When Ga substituting for As at the As core of a 30° Shockley partial in cubic AsGa (space group F-43m) (Burgers vector 1/6⟨112⟩, line along ⟨110⟩, glide plane (111), core structure: glide set, with its core atoms paired along the line, one defect per 16.0 Å of line) is calculated with HSE06 on r2SCAN geometries (remark: the same calculation in r2SCAN missed its lab check in Si), the binding energy to the dislocation (positive if they attract, charge 0) is 1.39 eV.
When indium replacing silicon at the Frank partial dislocation bordering an inserted extra plane in cubic Si (space group Fd-3m) (Burgers vector 1/3⟨111⟩, line along ⟨110⟩, fault plane (111), core structure: 5/7 ring, with every atom fourfold, one defect per 15.4 Å of line) is calculated with HSE06 on r2SCAN geometries (remark: the same calculation in r2SCAN missed its lab check), the binding energy to the dislocation (positive if they attract, charge -1) is 1.03 eV and the binding energy to the dislocation (positive if they attract, charge 0) is 1.42 eV.
When substitutional Bi on the Mo site at the 1/2⟨111⟩ screw dislocation in cubic Mo (space group Im-3m) (Burgers vector 1/2⟨111⟩, line along ⟨111⟩, one defect per 8.1 Å of line) is calculated with RPBE on PBEsol geometries (remark: the same calculation in r2SCAN missed its lab check in other metals), the binding energy to the dislocation (positive if they attract) is 0.84 eV.